MgF$_{2}$(110) surface, top Mg atom (originally bonded to 5 F) carrying 2 C2H5 (the surface has 2 F fewer), 1.58 nm² surface cell by r2SCAN+rVV10 -> Bader charge of the Mg atom 1.75 e, total Bader charge of the ligands -1.60 e, outward displacement of the Mg atom 0.12 Å, length of the Mg atom's shortest bond to the surface 1.98 Å, number of the Mg atom's remaining bonds to the surface 3